Calculated properties

formula; case; method; remark; result
a 2-atom Ir cluster on Ru(0001); lowest heaped or upright form; r2SCAN+rVV10; -; "shortest Ir-Ir distance within the cluster 2.26 Å; shortest distance to a surface Ru atom 2.43 Å; net Bader charge on the cluster -0.35 e; net Hirshfeld spin moment on the cluster 1.6 μB; adhesion energy against the free cluster frozen in this shape (positive if bound) 5.75 eV"
densified amorphous SiO2; one NH3 molecule, at one cell's lowest site, centred 2.12 Å from the nearest atom of the undisturbed glass, closest contact N to Si 1.92 Å, at rest; r2SCAN+rVV10; the glass is a bond-switching model; "Bader charge of the molecule 0.04 e; longest bond length in the molecule 1.022 Å; largest displacement of an atom of the glass 0.39 Å; strain energy of the glass 1.27 eV"
a 3-atom Mo cluster on bare α-MoO3(010); unreacted with the surface; r2SCAN+rVV10; "this method missed its lab check; an atom lies within the surface"; energy of the heaped or upright form less the flat-lying form -0.32 eV
hydroxylated monoclinic HfO2(-111), with 2.3 terminal OH and 2.3 bridging OH per nm²; "Hf atom (in C9H24HfN3; bonded to 3 N, and to 2 O of the surface) of the adsorbed product of the step O-H* + Hf(NEtMe)4 → O-Hf(NEtMe)3* + HNEtMe, coverage 0.76 per nm²"; PBEsol ΔSCF on r2SCAN+rVV10 geometries; "its lab check passed, but had no case like this; the product may have lower forms; less sure for a transition metal in a compound"; core-level Hf 4f7/2 binding-energy shift (relative to the substrate's own line) -0.65 eV